Na2CdSnSe2S2 in C2 was studied in HSE (remark: doubtful: it includes the strain energy of another functional's geometry), where its energy relative to the composition-weighted average of Na₂CdSnS₄ and Na₂CdSnSe₄ in their I4̄ forms equals 3.121 meV atom⁻¹.